Calculated properties

Formula & System & Functional & Closest-contact distance between adsorbate Si and surface F atoms not bonded to each other [Å] & Largest adsorption-induced change in Si-F bond length [Å] \\
\hline
SiF$_4$ adsorption on fluorinated rutile-phase SnO$_2$(110) (4.7 F_t and 4.7 F_br per nm²) & coverage 0.78 per nm², intact & r²SCAN+rVV10 & 2.81 & 0.008 \\